DFT results

Formula; Symmetry; Method; Bulk modulus [GPa]
Cs3 Gd4 Rb1 Se8; R3̄m; PBEsol; 37
In1 Mg2 Pd1; P4/mmm; PBEsol; 76
NaGaSe2; I-42d; PBEsol; 28
Cd2 S1 Se1; I4̄2d; HSE06; 55
Y2ScAu; Imm2; PET-OMAD-S (machine-learned potential); 58
LaRh2Pt3; Cmmm; PBEsol; 201
Ca1 Y8; I4/mmm; PBEsol; 38
Zn3GaAlN4; Cc; SevenNet-l3i5 (machine-learned potential); 93
MgBe7C4; P-43m; PBEsol; 183
CaHgBr2; R-3m; PBEsol; 8
Al1 C1 Ta1 Zr1; Imm2; SevenNet-0 (machine-learned potential); 133
Pb4Sn4Se2TeS5; Immm; PBEsol; 57
Ir8 Mn1 Re1; P4/m; PBEsol; 346
Al2 C2 Mn1 Mo3; P3m1; PBEsol; 201
B1 Ga4 N1 P4; Cm; PET-MAD-S 1.6 (machine-learned potential); 105
Au1 Pd2 Ta1; Fmmm; HSE12s; 223
Al1 Co1 Mn1 Ta1; F4̄3m; r2SCAN; 228
Ge1 In2 Mg3 Pd2 Ru1; Amm2; PET-OMat-S (machine-learned potential); 84
Hg4 Mg1 Se6 Zn1; Cm; N12; 48
Ag3 W5; Immm; PBEsol; 238
Mg5Ag4Cu; P4/mmm; PET-OMat-S (machine-learned potential); 63
Cu1 Mn1 Te3 Y1; Cmcm; rVV10; 26
In2 S2 Se1; R3̄m; rVV10; 42
Fe6 Ni1 Pd1 Pt2; P4mm; r2SCAN; 188